First-principles data

Task: estimate the DD-RSH-CAM result for B_i in monoclinic HfO2 (remark: a lower state may be missing; a further charge may be stable; this method missed its lab check).
Answer: lower end of the stable charge-state range -3 e